First-principles data

[RPBE at r²SCAN's lattice] bixbyite Sc2O3, N_O-v_Sc pair, charge state -3, C1 symmetry (remark: the defect has a further local mode, which wasn't calculated): mean N–Sc distance (defect N to 3 Sc neighbours) = 2.085 angstrom